formula & case & method & remark & result \\
\hline
amorphous Na$_2$Si$_2$O$_5$ network & reaction Si-O + H2O → Si-OH + H-O of one molecule with one Si-O bond, for cleavage of one typical 1.56 Å bond between the Si under attack (bound to 4 O) and the departing O (bound to 1 Si and 3 Na, at 112°, 113° and 144° to that bond) & r²SCAN+rVV10 & a learned potential made the glass; other bonds change too; the attacked bond doesn't fully break; includes a lasting rearrangement of the glass & zero-point vibrational energy (ZPVE) correction to the saddle-point energy relative to the free molecule and the gas-free glass 0.01 eV; ZPE correction to the reaction energy (from the gas-phase molecule and pristine glass) 0.14 eV \\
non-crystalline InGaZnO$_4$ formed by cooling at 270 kelvin per picosecond & In atom (bonded to 5 O; 3.73 Å from the defect) at an O vacancy (charge +2; the missing O was bonded to 3 In and 1 Ga; nearest metals In at 2.2 Å, In at 2.3 Å, Ga at 2.3 Å, In at 2.7 Å and In at 3.4 Å) & HSE06 on r²SCAN geometries & such values missed their lab check, which had only other elements; a learned potential made the glass; the structure isn't a minimum in HSE06 & ¹¹⁵In quadrupole coupling C_Q (eQV_zz/h) -227 MHz \\